LDA predicts that Rh2VMn (space group P4/mmm, #123) (remark: not the ground state; doubtful: it includes the strain energy of another functional's geometry) has a formation energy from the elements of -0.13 eV per atom.

BEEF-vdW predicts that Gd4BiSbS4 (space group P4/mmm) (remark: doubtful: it includes the strain energy of another functional's geometry) has a formation energy from the elements of -1.35 eV per atom.

MACE-MPA-0 (machine-learned potential) gives Al5CuFe4 (space group P4/mmm, #123) a formation energy from the elements of -0.32 eV per atom.

vdW-DF2 gives LaCa3S4 (space group Cmmm, #65) (remark: doubtful: it includes the strain energy of another functional's geometry) a formation energy from the elements of -2.45 eV per atom.

PBEsol predicts that HfSeBr2 (space group R3m, #160) (remark: doubtful: it relaxed to a cell whose proportions differ from the given one's by over 8%) has a formation energy from the elements of -0.88 eV per atom.

r²SCAN predicts that dialuminum tritelluride (space group I4_1md, #109) has a formation energy from the elements of -0.54 eV per atom. Experimentally, Al2Te3 (phase not stated) has a formation enthalpy of -318.8 kJ/mol, or -0.6608 eV/atom (298 K).

PET-OMat-S (machine-learned potential) gives Ni7W (space group I4/mmm, #139) a formation energy from the elements of -0.03 eV per atom.

PBEsol predicts that Cu2YBaGe2 (space group P-3m1, #164) has a formation energy from the elements of -0.58 eV per atom.

N12 predicts that Al3AuNb2 (space group R-3m, #166) has a formation energy from the elements of -0.44 eV per atom.

PET-OMat-S (machine-learned potential) predicts that Bi2SnSe2Te2 (space group I-4m2, #119) has a formation energy from the elements of -0.18 eV per atom.

PBEsol+D3(BJ) predicts that BeCdZnSe3 (space group Imm2) has a formation energy from the elements of -0.57 eV per atom.

PET-MAD-S 1.6 (machine-learned potential) gives ordered CaSrSi0.5Ge0.5 (space group P-4m2, #115) a formation energy from the elements of -0.58 eV per atom.